First-principles data

Crystal  Symmetry  Theory  Remark  Highest zone-center phonon frequency [cm⁻¹]
Hf2ZrRuN4  P4mm  GGA-PBEsol  without LO-TO splitting  734
Hg2Zn2STe2Se  #6  r²SCAN  without LO-TO splitting  273